Simulation summary

| Compound | Space group | Theory | Result |
|---|---|---|---|
| Zr3Ir | I-42m | DFT-r2SCAN | current spin polarisation (positive for majority spin) -3 %; smallest principal plasma frequency 1.93 eV; largest principal value of the plasma frequency tensor 2.20 eV; electron mean free path–resistivity product λρ_0 23.6 10⁻¹⁶ Ω m²; ρλ figure of merit along the optimum axis 19.8 10⁻¹⁶ Ω m²; ρλ along the worst axis 26.0 10⁻¹⁶ Ω m² |
| hexagonal Zr<sub>5</sub>CuSb<sub>3</sub> | P6<sub>3</sub>/mcm, #193 | DFT-r2SCAN | current spin polarisation (positive for majority spin) 0.0 %; smallest principal plasma frequency 2.12 eV; largest principal value of the plasma frequency tensor 3.93 eV; electron mean free path–resistivity product λρ_0 24.1 10⁻¹⁶ Ω m²; ρλ figure of merit along the optimum axis 13.0 10⁻¹⁶ Ω m²; ρλ along the worst axis 41.7 10⁻¹⁶ Ω m² |
| hexagonal Zr<sub>7</sub>Rh<sub>3</sub> | P6<sub>3</sub>mc, #186 | DFT-r2SCAN | current spin polarisation (positive for majority spin) 0.0 %; smallest principal plasma frequency 1.48 eV; largest principal value of the plasma frequency tensor 1.85 eV; electron mean free path–resistivity product λρ_0 28.1 10⁻¹⁶ Ω m²; ρλ figure of merit along the optimum axis 26.5 10⁻¹⁶ Ω m²; ρλ along the worst axis 32.1 10⁻¹⁶ Ω m² |
| 1T-tantalum diselenide | - | DFT-r2SCAN | current spin polarisation (positive for majority spin) 0.0 %; smallest principal plasma frequency 2.61 eV; largest principal value of the plasma frequency tensor 5.21 eV; electron mean free path–resistivity product λρ_0 14.8 10⁻¹⁶ Ω m²; ρλ figure of merit along the optimum axis 11.5 10⁻¹⁶ Ω m²; ρλ along the worst axis 34.3 10⁻¹⁶ Ω m² |
| orthorhombic NbPdSi | Pnma, #62 | DFT-PBE | current spin polarisation (positive for majority spin) 0.0 %; anisotropy ratio of the plasma frequency (max/min) 1.07 |
| tetragonal Zr<sub>3</sub>Ga | I-4, #82 | DFT-r2SCAN | current spin polarisation (positive for majority spin) 27 %; smallest principal plasma frequency 1.43 eV; largest principal value of the plasma frequency tensor 1.60 eV; electron mean free path–resistivity product λρ_0 33.4 10⁻¹⁶ Ω m²; ρλ figure of merit along the optimum axis 29.4 10⁻¹⁶ Ω m²; ρλ along the worst axis 35.8 10⁻¹⁶ Ω m² |
| orthorhombic NbIrSi | Pnma, #62 | DFT-r2SCAN | current spin polarisation (positive for majority spin) 0.0 %; smallest principal plasma frequency 1.62 eV; largest principal value of the plasma frequency tensor 2.10 eV; electron mean free path–resistivity product λρ_0 47.7 10⁻¹⁶ Ω m²; ρλ figure of merit along the optimum axis 37.7 10⁻¹⁶ Ω m²; ρλ along the worst axis 59.9 10⁻¹⁶ Ω m² |
| orthorhombic TaPdSi | Pnma, #62 | DFT-r2SCAN | current spin polarisation (positive for majority spin) 0.0 %; smallest principal plasma frequency 2.53 eV; largest principal value of the plasma frequency tensor 2.98 eV; electron mean free path–resistivity product λρ_0 19.2 10⁻¹⁶ Ω m²; ρλ figure of merit along the optimum axis 16.9 10⁻¹⁶ Ω m²; ρλ along the worst axis 23.3 10⁻¹⁶ Ω m² |
| tetragonal SrNi<sub>2</sub>Si<sub>2</sub> | I4/mmm, #139 | DFT-r2SCAN | current spin polarisation (positive for majority spin) 0.0 %; smallest principal plasma frequency 4.91 eV; largest principal value of the plasma frequency tensor 5.55 eV; electron mean free path–resistivity product λρ_0 10.1 10⁻¹⁶ Ω m²; ρλ figure of merit along the optimum axis 8.9 10⁻¹⁶ Ω m²; ρλ along the worst axis 13.6 10⁻¹⁶ Ω m² |
| hexagonal SrCuSi | P-6m2, #187 | DFT-r2SCAN | current spin polarisation (positive for majority spin) 0.0 % |
| hexagonal ThPdIn | P-62m, #189 | DFT-r2SCAN | current spin polarisation (positive for majority spin) 0.0 %; smallest principal plasma frequency 2.34 eV; largest principal value of the plasma frequency tensor 3.46 eV; electron mean free path–resistivity product λρ_0 26.0 10⁻¹⁶ Ω m²; ρλ figure of merit along the optimum axis 16.8 10⁻¹⁶ Ω m²; ρλ along the worst axis 35.9 10⁻¹⁶ Ω m² |
| trigonal InNb<sub>6</sub>Te<sub>8</sub> | P-3, #147 | r²SCAN+rVV10 | current spin polarisation (positive for majority spin) 0.0 %; rms electron velocity at the Fermi level 3.17 10⁵ m/s; smallest principal plasma frequency 0.50 eV; electron mean free path–resistivity product λρ_0 42.2 10⁻¹⁶ Ω m²; ρλ figure of merit along the optimum axis 15.0 10⁻¹⁶ Ω m²; ρλ along the worst axis 460.8 10⁻¹⁶ Ω m² |
| KAg6BiO8 | Pm-3 | DFT-r2SCAN | current spin polarisation (positive for majority spin) 0.0 %; smallest principal plasma frequency 2.81 eV; largest principal value of the plasma frequency tensor 2.81 eV; electron mean free path–resistivity product λρ_0 20.7 10⁻¹⁶ Ω m²; ρλ figure of merit along the optimum axis 20.7 10⁻¹⁶ Ω m²; ρλ along the worst axis 20.7 10⁻¹⁶ Ω m² |
| orthorhombic TiCoP | Pnma, #62 | DFT-r2SCAN | current spin polarisation (positive for majority spin) 0.0 %; smallest principal plasma frequency 0.95 eV; largest principal value of the plasma frequency tensor 1.15 eV; electron mean free path–resistivity product λρ_0 92.0 10⁻¹⁶ Ω m²; ρλ figure of merit along the optimum axis 76.7 10⁻¹⁶ Ω m²; ρλ along the worst axis 103.6 10⁻¹⁶ Ω m² |
| tetragonal La<sub>5</sub>Sn<sub>3</sub> | I4/mcm, #140 | DFT-r2SCAN | current spin polarisation (positive for majority spin) 15 %; smallest principal plasma frequency 1.32 eV; largest principal value of the plasma frequency tensor 2.63 eV; electron mean free path–resistivity product λρ_0 37.2 10⁻¹⁶ Ω m²; ρλ figure of merit along the optimum axis 21.8 10⁻¹⁶ Ω m²; ρλ along the worst axis 57.6 10⁻¹⁶ Ω m² |
| orthorhombic Pd<sub>2</sub>Ga | Pnma, #62 | DFT-r2SCAN | current spin polarisation (positive for majority spin) 0.0 %; smallest principal plasma frequency 3.55 eV; largest principal value of the plasma frequency tensor 5.50 eV; electron mean free path–resistivity product λρ_0 13.2 10⁻¹⁶ Ω m²; ρλ figure of merit along the optimum axis 11.0 10⁻¹⁶ Ω m²; ρλ along the worst axis 21.3 10⁻¹⁶ Ω m² |